Formula & Symmetry & Method & Result \\
\hline
CsBaNbO4 & P21/m & r2SCAN+rVV10 & electron mass parallel to the b-axis 0.50 m₀; electron effective mass perpendicular to the bc plane 0.53 m₀; electron effective mass along c 0.78 m₀ \\
Li9CrN5 & P-1 & r2SCAN meta-GGA & m_e* at 2° from the (010) plane normal 5.2 m₀; conduction-band effective mass 13° off the bc-plane normal 6.3 m₀; effective electron mass at 2° to the c direction 8.8 m₀ \\
Na2Al2O(BO3)2 & P-31c & r2SCAN meta-GGA & effective mass of conduction electrons within the a–b plane 0.56 m₀; electron effective mass along c 0.48 m₀ \\
NaLiY2Te4 & P2/m & r2SCAN+rVV10 & effective electron mass at 4° to the a direction 0.41 m₀; electron mass parallel to the b-axis 0.42 m₀; electron effective mass along a direction 4° from the reciprocal axis c* 0.59 m₀ \\
C17H11NO4 & P-1 & r2SCAN+rVV10 & m_e* at 13° from the (010) plane normal 9.6 m₀; effective electron mass at 4° to the a direction 30 m₀ \\
CuCoBrCl3 & P1 & r2SCAN+U+rVV10 & electron m* at 16° relative to [011] 3.8 m₀; conduction-band effective mass 15° off the bc-plane normal 8.2 m₀; effective electron mass at 15° to the c direction 8.4 m₀ \\
KTlWF6 & P-31c & r2SCAN+U & effective mass of conduction electrons within the a–b plane 24 m₀ \\
In3MoO7 & P21 & r2SCAN+U & electron effective mass along a direction 3° from the reciprocal axis c* 0.31 m₀; effective electron mass m*_e (⊥ to that direction) 0.34 m₀ \\
C7H6ClNO2 & P-1 & r2SCAN+rVV10 & effective electron mass at 12° to the a direction 3.4 m₀; m_e* at 19° from the (010) plane normal 13 m₀; effective electron mass at 15° to the c direction 36 m₀ \\
CsKWF6 & P-31c & r2SCAN+U & electron effective mass along c 45 m₀ \\
K2WF6 & C2/m & r2SCAN+U & electron mass parallel to the b-axis 4.5 m₀ \\
Sr2GdOsO6 & C2/m & r2SCAN meta-GGA & conduction-band effective mass 2° off the bc-plane normal 0.55 m₀; effective electron mass at 2° to the c direction 1.0 m₀; electron mass parallel to the b-axis 1.1 m₀ \\
Tl2BeCl4 & P21/m & r2SCAN+rVV10 & electron mass parallel to the b-axis 0.44 m₀; effective electron mass at 2° to the a direction 0.50 m₀; electron effective mass along a direction 2° from the reciprocal axis c* 0.69 m₀ \\
Rb2CuCr4O14·2H2O & P-1 & r2SCAN meta-GGA & effective electron mass at 9° to the c direction 16 m₀; electron m* at 11° relative to [110] 20 m₀ \\
MnF2 (manganese(II) fluoride) & P42/nmc & r2SCAN+U & effective mass of conduction electrons within the a–b plane 0.49 m₀; electron effective mass along c 0.50 m₀ \\
AgMg2InS4 & I-42m & r2SCAN meta-GGA & effective mass of conduction electrons within the a–b plane 0.25 m₀; electron effective mass along c 0.27 m₀ \\
Fr4HgAs2 & R-3m & r2SCAN+rVV10 & effective mass of conduction electrons within the a–b plane 0.24 m₀; electron effective mass along c 0.25 m₀ \\
MoOBr3 (molybdenum oxytribromide) & P21/c & r2SCAN+U+rVV10 & electron effective mass m_e* along the a direction 1.5 m₀ \\
Ba3Y2O6 & Pbam & r2SCAN meta-GGA & electron effective mass along c 0.44 m₀; electron effective mass m_e* along the a direction 1.1 m₀; electron mass parallel to the b-axis 1.9 m₀ \\
Sr3CaO4 & Cmmm & r2SCAN meta-GGA & electron mass parallel to the b-axis 0.50 m₀; electron effective mass along c 0.60 m₀; electron effective mass m_e* along the a direction 0.61 m₀ \\
Rb3Bi3UTe8 & R-3m & r2SCAN+rVV10 & effective mass of conduction electrons within the a–b plane 5.7 m₀; electron effective mass along c 3.7 m₀ \\
La2SiO4Se & Pbcm & r2SCAN meta-GGA & electron effective mass m_e* along the a direction 4.9 m₀; electron mass parallel to the b-axis 6.5 m₀; electron effective mass along c 11 m₀ \\
TbHoCF2 & P3m1 & r2SCAN meta-GGA & effective mass of conduction electrons within the a–b plane 0.46 m₀; electron effective mass along c 0.85 m₀ \\
YAg2ScS4 & P2/m & r2SCAN meta-GGA & electron mass parallel to the b-axis 0.83 m₀; effective electron mass at 3° to the a direction 1.4 m₀; electron effective mass along a direction 3° from the reciprocal axis c* 6.5 m₀ \\
Ta2VO6 & P42/mnm & r2SCAN+U & effective mass of conduction electrons within the a–b plane 5.8 m₀; electron effective mass along c 0.96 m₀ \\
paradamite (Zn2(AsO4)(OH)) & - & r2SCAN meta-GGA & electron m* at 15° relative to [110] 0.35 m₀; electron m* at 16° relative to [1−10] 0.36 m₀; electron m* at 14° relative to [10−1] 0.39 m₀ \\
NaTlCuCl6 & C2 & r2SCAN+rVV10 & electron mass parallel to the b-axis 5.9 m₀ \\
NaCuThS3 & Cmcm & r2SCAN meta-GGA & electron effective mass m_e* along the a direction 0.90 m₀; electron mass parallel to the b-axis 1.1 m₀; electron effective mass along c 2.3 m₀ \\
LiAgPd2F8 & Cmmm & r2SCAN meta-GGA & electron effective mass m_e* along the a direction 0.96 m₀; electron mass parallel to the b-axis 3.5 m₀; electron effective mass along c 4.5 m₀ \\
Cs2PoOF4 & Cmcm & r2SCAN meta-GGA & electron effective mass m_e* along the a direction 1.6 m₀; electron effective mass along c 1.6 m₀; electron mass parallel to the b-axis 4.1 m₀ \\
KAuCl2 & R-3m & r2SCAN+rVV10 & effective mass of conduction electrons within the a–b plane 1.1 m₀; electron effective mass along c 0.39 m₀ \\
HgPSeS2 & P-1 & r2SCAN+rVV10 & effective electron mass at 22° to the a direction 0.30 m₀; m_e* at 19° from the (010) plane normal 0.47 m₀; effective electron mass at 16° to the c direction 1.2 m₀ \\